CuCdGaS$_{3}$ (021) [C222$_{1}$]
functional: r²SCAN
surface formation energy: 0.56 J m⁻²